Calculated properties

We ran r2SCAN+rVV10 on Ba₄U₃S₁₀ (I4/mmm, no. 139) and found that its mean energy of the filled sulfur 3p states measured from the Fermi level is -3.54 eV.
We ran DFT (r2SCAN) on Y2CuGa2Ge (P-6m2) and found that its R at λ = 450 nm is 38 %, its R at λ = 550 nm is 44 %, its R at λ = 633 nm is 47 % and its R at λ = 650 nm is 48 %.